Computed values

DFT (PBEsol) predicts that Si-site Al (next to 1 C) in Ge3SiC in Cm (16.7% Al) has a near-Fermi-level density of states (DOS, window half-width ≈ 0.4 eV) of 0.092 states/eV per atom.
DFT (r2SCAN) gives Mg2YPd in Cmcm a near-Fermi-level density of states (DOS, window half-width ≈ 0.4 eV) of 0.527 states/eV per atom.
MS2 gives As substituting for N (site 4 of 4) in Nb4W3C3N4 in P3m1 (8.33% As) a near-Fermi-level density of states (DOS, window half-width ≈ 0.4 eV) of 0.203 states/eV per atom.
DFT-LDA gives Nb-site Al in L10 NbIr (25% Al) a near-Fermi-level density of states (DOS, window half-width ≈ 0.4 eV) of 0.681 states/eV per atom.
DFT (r2SCAN) gives Y2RhPd in P4/mmm a near-Fermi-level density of states (DOS, window half-width ≈ 0.4 eV) of 0.533 states/eV per atom.
DFT-LDA gives a neutral vanadium vacancy (next to 6 N) in Ti3V2CN4 in I4mm (50-atom cell) a near-Fermi-level density of states (DOS, window half-width ≈ 0.4 eV) of 0.472 states/eV per atom.
DFT (PBEsol) gives Ir14PtAl3 in Pm (far pair) a near-Fermi-level density of states (DOS, window half-width ≈ 0.4 eV) of 0.855 states/eV per atom and a defect–defect interaction energy (negative if attractive) of 0.166 eV.
DFT (r2SCAN) predicts that a neutral Ga vacancy (site 1 of 3) in Y4CoGa3 in Pmm2 (32-atom cell) has a near-Fermi-level density of states (DOS, window half-width ≈ 0.4 eV) of 0.857 states/eV per atom.
DFT (PBEsol) predicts that Ir-site Pt in IrNi2 in I4/mmm (20% Pt) has a near-Fermi-level density of states (DOS, window half-width ≈ 0.4 eV) of 1.728 states/eV per atom and a spin polarization ratio near the Fermi energy of -5.96 %.
BEEF-vdW gives K substituting for La (next to 8 Ge and 4 Pt) in La2PtGe3 in Pmm2 (1 in 8) a near-Fermi-level density of states (DOS, window half-width ≈ 0.4 eV) of 0.464 states/eV per atom.
r2SCAN+D3(BJ) predicts that In4Al2N5As in Cm has a near-Fermi-level density of states (DOS, window half-width ≈ 0.4 eV) of 0.065 states/eV per atom.
hybrid DFT (HSE06) gives Ta-site Hf in TaSnSe2 in P63/mmc (1 in 8) a near-Fermi-level density of states (DOS, window half-width ≈ 0.4 eV) of 0.348 states/eV per atom.
r2SCAN+SOC predicts that V15Rh in Pm-3m has a near-Fermi-level density of states (DOS, window half-width ≈ 0.4 eV) of 1.383 states/eV per atom.
DFT (PBEsol) gives Zn substituting for Pt in PtPdAgGa in P4mm (10% Zn) a near-Fermi-level density of states (DOS, window half-width ≈ 0.4 eV) of 0.298 states/eV per atom.
WC predicts that Au4In7Bi in P-43m has a near-Fermi-level density of states (DOS, window half-width ≈ 0.4 eV) of 0.348 states/eV per atom.
DFT-LDA gives Lu4SeS3 in Pm-3m a near-Fermi-level density of states (DOS, window half-width ≈ 0.4 eV) of 0.410 states/eV per atom.
HSEsol predicts that Nb2Mo3S7Se3 in Cm has a near-Fermi-level density of states (DOS, window half-width ≈ 0.4 eV) of 0.165 states/eV per atom.
mBEEF predicts that V substituting for Ta (8-fold site) in Ta4Al3 in P6/mmm (1 in 16) has a near-Fermi-level density of states (DOS, window half-width ≈ 0.4 eV) of 0.753 states/eV per atom.
rMS-RPBEl predicts that Sc5Si3 in P63/mcm has a near-Fermi-level density of states (DOS, window half-width ≈ 0.4 eV) of 0.614 states/eV per atom.
HISS predicts that Ba-site Ca in BaYIn2 in P4/mmm (1 in 8) has a near-Fermi-level density of states (DOS, window half-width ≈ 0.4 eV) of 0.510 states/eV per atom.
HSEsol gives Ru-site Fe in YRuGa5 in P4/mmm (1 in 4) a near-Fermi-level density of states (DOS, window half-width ≈ 0.4 eV) of 0.289 states/eV per atom.
DFT (r2SCAN) gives TaW2MoGe8 in Pm a near-Fermi-level density of states (DOS, window half-width ≈ 0.4 eV) of 0.285 states/eV per atom.
MS-PBEl gives Zr6RuTe2 in P31m a near-Fermi-level density of states (DOS, window half-width ≈ 0.4 eV) of 0.776 states/eV per atom.
vdW-DF-C09 gives Si-site Sb (site 2 of 2) in Pd2Si in P31m (1 in 9) a near-Fermi-level density of states (DOS, window half-width ≈ 0.4 eV) of 0.193 states/eV per atom.